Computed values

compound, space group, method, result
SiCl2 (silicon dichloride), P2_1/m, r²SCAN+rVV10, net magnetic moment μ 0.00 μ_B/atom
SrBeSiO4, R3, r²SCAN, formation energy -3.17 eV/atom
TbWC2, Pnma, "r²SCAN, from the Fermi surface", ⟨ωp⟩ 3.17 eV
RaNbO3, Pm-3m, r²SCAN, photon-energy span of the optically clear window above the lowest-lying plasmon mode 2.51 eV; hyperbolic bandwidth 0.00 eV; chroma C* 76; CIELAB L* 43; colour coordinate a* 70; b* 30
LiNb2S4, P-3m1, GGA-PBEsol, electron-phonon-coupling-weighted log-average phonon energy 23.8 meV; London magnetic penetration depth of the defect-free crystal 93 nm; superconducting coherence length in the clean limit 206 nm; superconducting gap anisotropy on the Fermi surface 32 %; electron–phonon coupling constant times mean square phonon energy 374 meV²
half-Heusler MgNiSb, -, r²SCAN, net magnetic moment μ 0.00 μ_B/atom
Cs2ZnSiO4, I-4, r²SCAN, net magnetic moment μ 0.00 μ_B/atom
GaGe2Sb, R3m, r²SCAN, average volume per atom 25.9 Å³/atom